TaPd3 [Pm-3m], on the lattice of TaRh3 by DFT (PBEsol) (remark: without LO-TO splitting) -> highest zone-center phonon 233 cm⁻¹